Calculations on intermetallic V4Pd5 (I4/mmm) with r²SCAN yield a resistivity times mean free path along worst axis of 32.5 ×10⁻¹⁶ Ω m².